DFT results

Within DFT-PBEsol, the (11-20) surface of Pb2STe [P3m1] (8.6 Å film) is found to have a mean nearest-neighbour distance of 2.833 Å, a slab thickness d between the centres of the outermost atoms of 6.712 Å and a minimum nearest-neighbour distance of 2.732 Å.
Within DFT-PBEsol, the (10-10) surface of HfZr2N3 [No. 164] (11.1 Å thick) is found to have a mean nearest-neighbour distance of 2.163 Å, a slab thickness d between the centres of the outermost atoms of 9.800 Å and a minimum nearest-neighbour distance of 2.019 Å.